First-principles data

Q: What does PBEsol give for B1 zinc monoxide?
A: The calculated widest DOS gap near the Fermi level EF is 0.812 eV and the calculated electronic gap between occupied and empty levels is 0.812 eV.
Measurements on ZnO (phase not stated) find a band gap of 3.37 eV (bulk literature value).

Task: estimate the PBEsol result for S1 Se1 Zn2 in P6₃mc, no. 186.
Answer: unit-cell parameter a 3.883 Å and c 12.74 Å